We ran r2SCAN on a hydrogen–lanthanum defect pair (H(i)–La(Zr)) in zircon (ZrSiO4) (charge 0, C1 symmetry) and found that its defect bond length d_H-O from a single-k-point calculation in the 96-site supercell is 0.997 Å, its d(H···O) to the closest acceptor faced by the defect H (96-site supercell, 1 k-point) is 1.822 Å and its net spin magnetic moment is 0 μB.
When Ge on Y's site next to interstitial H in cubic Y2O3 (Ia-3) (charge 0, C1 symmetry) is calculated with r2SCAN, the H-O bond distance at the defect site is 1.003 Å and the net spin magnetic moment is 0 μB.
We ran PBEsol at r2SCAN's lattice on a hydrogen–strontium defect pair (H(i)–Sr(Hf)) in ferroelectric orthorhombic hafnium(IV) oxide (charge -1, C1 symmetry) (remark: the structure may be metastable in r2SCAN) and found that its H-O bond distance at the defect site is 0.989 Å and its H···A distance (A = nearest acceptor faced by the defect H, here O) is 2.035 Å.